* water-solvated [Zn(C₄H₂O₄)(H₂O)₅] complex, octahedral, singlet, ligand bound by 1 carboxyl O; ligand, in any protonation state: maleate: ωB97M-V/SMD//B3LYP-D4 with no outer waters intrinsic atomic orbital charge on Zn 1.56 e, intrinsic atomic orbital charge on the maleate ligand -1.66 e, mean intrinsic atomic orbital charge per water ligand 0.02 e, intrinsic atomic orbital charge on the most positive H 0.433 e
* amorphous In-Ga-Zn oxide (In:Ga:Zn = 2:1:1), In atom (bonded to 6 O at 2.11 to 2.53 Å), defect-free, quenched sample 1: HSE06 on r2SCAN geometries (remark: such values missed their lab check, which had only other elements; a learned potential made the glass) quadrupole coupling C_Q of ¹¹⁵In -186 MHz
* *CH₃ → *CH₂ + *H over Mo(110): RPBE//rev-vdW-DF2 activation barrier from the adsorbed reactant 0.69 eV
* bixbyite indium(III) oxide (Ia3̄, no. 206), (Si_In + V_In) complex, at the global minimum of its migration energy profile: r²SCAN (remark: a rival form or path lies close; not checked against measurements) lowest principal value of the elastic dipole (positive if it expands the crystal) (charge -2, Fermi level at the valence band top) -10.5 eV, middle principal value of the elastic dipole (positive if it expands the crystal) (charge -2, Fermi level at the valence band top) 0.0 eV, highest principal value of the elastic dipole (positive if it expands the crystal) (charge -2, Fermi level at the valence band top) 10.9 eV
* H at an O vacancy site in amorphous Sn Zn oxide with Sn and Zn in the atomic ratio 1:2, q = 0, H–Zn = 1.67 and 1.81 Å, nearest O at 2.54 Å from H: r²SCAN (remark: a learned potential made the glass) Bader charge of H -0.46 e
* bare Cu(100), C atom (bonded to 2 H, O and C) of intact adsorbed EtOH, coverage 0.99 per nm²: r2SCAN+rVV10 shortest bond length C-H 1.09 Å, longest bond length C-H 1.10 Å, bond length C-O 1.45 Å, bond length C-C 1.50 Å, height above the adsorbate-free surface's top heavy atom 3.1 Å
* dissociative electron capture by gaseous SiClBr₃ to give SiClBr₂ + Br⁻: ωB97M-V//ωB97X-D3(BJ) (remark: not checked against measurements) thermochemical threshold energy at 0 K 0.57 eV
* Ag atom inserted into amorphous W₂C, relaxation started from the biggest holes in the network, averaged over sites: r²SCAN (remark: this method missed its lab check; a learned potential made the glass; the glass settled further at some sites; single hops understate the barrier to diffusion) barrier of the easiest single hop 2.53 eV, solution energy at the easiest hop's saddle (against bulk Ag) 5.10 eV
* monoclinic zirconium dioxide, point defect Se_O, Wyckoff position 4e, coordinated by 3 Zr and 1 O at an average distance of 2.21 Å: DD-RSH-CAM distance from the Se atom to its nearest neighbour, O (charge +6) 1.70 Å, displacement of the Se atom from the lattice site (charge +6) 1.81 Å, distance from the Se atom to its nearest neighbour, O (charge +4) 1.75 Å, displacement of the Se atom from the lattice site (charge +4) 1.84 Å, distance from the Se atom to its nearest neighbour, O (charge +2) 1.85 Å, displacement of the Se atom from the lattice site (charge +2) 1.40 Å
* InGaZnO₄ with an amorphous structure, O atom (bonded to 3 In and 1 Zn; 3.68 Å from the defect) at interstitial H (charge -1; as H on metal; nearest metals In at 1.9 Å, In at 2.2 Å, Ga at 2.6 Å, Ga at 2.6 Å and Zn at 2.8 Å): LAK on r2SCAN geometries (remark: such values missed their lab check; a learned potential made the glass; usually not the lowest form at this charge) quadrupole coupling C_Q of ¹⁷O 2.75 MHz
* Si dangling bond back-bonded to two N and one O near the Si₂N₂O/Si(001) interface, 3.5 Å deep in a-Si₂N₂O, measured from interface 1: HSE (remark: one site in one model) net spin moment (charge state 0) 1 μB, length of the Si atom's shortest bond, to O (charge state 0) 1.637 Å, intrinsic atomic orbital (IAO) charge of the Si atom (charge state 0) 1.19 e, largest Hirshfeld spin of one atom, on Si (charge state 0) 0.64 μB
* (2×1)-reconstructed Si(100) surface with one Si–OH and one Si–H per dimer, all Si–OH on the same side of the row, Zr atom (bonded to 4 N, and to O of the surface) of intact adsorbed Zr(NMe2)4, adsorbate coverage of 0.85 per nm²: r2SCAN ΔSCF on r2SCAN+rVV10 geometries (remark: not checked against measurements; at best metastable, as a reacted form is lower; less sure for a transition metal in a compound) core-level Zr 3d5/2 binding-energy shift (relative to Zr bonded to 4 N in gaseous Zr(NMe2)4) -0.50 eV, initial-state part of the Zr 3d5/2 shift (relative to Zr bonded to 4 N in gaseous Zr(NMe2)4) 0.55 eV, final-state (screening) part of the Zr 3d5/2 shift (relative to Zr bonded to 4 N in gaseous Zr(NMe2)4) -1.05 eV